Computed values

r²SCAN gives Ca₃InAl (Cmcm) an optical absorption per unit volume of a small spherical particle in water between 400 and 700 nm of 32 μm²/μm³ and an optical absorption per unit volume of a small spherical particle in water between 700 and 1350 nm of 6.3 μm²/μm³.

r²SCAN predicts that Ba₃Ca₂Mg₂Au₄ (P-3m1) has an optical absorption per unit volume of a small spherical particle in water between 400 and 700 nm of 56 μm²/μm³ and an optical absorption per unit volume of a small spherical particle in water between 700 and 1350 nm of 5.3 μm²/μm³.

r²SCAN predicts that Sc₃AlC₄ (Immm) has an optical absorption per unit volume of a small spherical particle in water between 400 and 700 nm of 19 μm²/μm³ and an optical absorption per unit volume of a small spherical particle in water between 700 and 1350 nm of 7.2 μm²/μm³.

r²SCAN predicts that Y₄AlGe₈ (Pmm2) has an optical absorption per unit volume of a small spherical particle in water between 400 and 700 nm of 15 μm²/μm³ and an optical absorption per unit volume of a small spherical particle in water between 700 and 1350 nm of 4.0 μm²/μm³.

r²SCAN predicts that YNi₂Cu (R-3m) has an optical absorption per unit volume of a small spherical particle in water between 400 and 700 nm of 18 μm²/μm³ and an optical absorption per unit volume of a small spherical particle in water between 700 and 1350 nm of 4.9 μm²/μm³.

r²SCAN gives RbNa6Hg4 (P-6m2) an optical absorption per unit volume of a small spherical particle in water between 400 and 700 nm of 70 μm²/μm³ and an optical absorption per unit volume of a small spherical particle in water between 700 and 1350 nm of 5.0 μm²/μm³.

r²SCAN gives Pd₇In₃ (C2/m) an optical absorption per unit volume of a small spherical particle in water between 400 and 700 nm of 20 μm²/μm³ and an optical absorption per unit volume of a small spherical particle in water between 700 and 1350 nm of 4.2 μm²/μm³.

r²SCAN gives ZrTi₂Ru (P4/mmm) an optical absorption per unit volume of a small spherical particle in water between 400 and 700 nm of 11 μm²/μm³ and an optical absorption per unit volume of a small spherical particle in water between 700 and 1350 nm of 4.0 μm²/μm³.

r²SCAN gives BaPtAu₃ (P6₃/mmc) an optical absorption per unit volume of a small spherical particle in water between 400 and 700 nm of 17 μm²/μm³ and an optical absorption per unit volume of a small spherical particle in water between 700 and 1350 nm of 5.7 μm²/μm³.

r²SCAN predicts that Rh₄PtB₂ (Ima2) has an optical absorption per unit volume of a small spherical particle in water between 400 and 700 nm of 16 μm²/μm³ and an optical absorption per unit volume of a small spherical particle in water between 700 and 1350 nm of 3.4 μm²/μm³.

r²SCAN gives La₂Zn₅Si₃ (P4mm) an optical absorption per unit volume of a small spherical particle in water between 400 and 700 nm of 12 μm²/μm³ and an optical absorption per unit volume of a small spherical particle in water between 700 and 1350 nm of 4.8 μm²/μm³.

r²SCAN predicts that Sc₆C₂NS₃ (C2/m) has an optical absorption per unit volume of a small spherical particle in water between 400 and 700 nm of 9.5 μm²/μm³ and an optical absorption per unit volume of a small spherical particle in water between 700 and 1350 nm of 9.0 μm²/μm³.